First-principles data

| formula | system | functional | remark | result |
|---|---|---|---|---|
| 4-atom Sb cluster on the bare, p(2×2)-reconstructed Si(100) surface with buckled dimers | best structure from the search, no reaction with the substrate | PBEsol | the same calculation in r2SCAN+rVV10 missed its lab check | binding energy per atom relative to free atoms (positive = bound) 3.75 eV; fragmentation energy into adsorbed clusters of 2 and 2 atoms -0.78 eV |
| 6-atom niobium cluster on the bare (0001) face of β-Si3N4 | best structure from the search, no reaction with the substrate | HSE06+D3(BJ)//r2SCAN+rVV10 | the same calculation in r2SCAN+rVV10 missed its lab check; an atom lies within the surface; the surface is metastable, as it has a lower form | binding energy per atom relative to free atoms (positive = bound) 6.52 eV; fragmentation energy into adsorbed clusters of 4 and 2 atoms -1.91 eV |
| Mn_6 cluster on monolayer MoTe2 | best structure from the search, no reaction with the substrate | r2SCAN+rVV10 | this method missed its lab check; rests on an intact structure that is metastable against reacting with the surface; its magnetic state differs between methods | binding energy per atom relative to free atoms (positive = bound) 1.74 eV; fragmentation energy into adsorbed clusters of 4 and 2 atoms 0.67 eV; fragmentation energy into adsorbed clusters of 3 and 3 atoms 1.89 eV |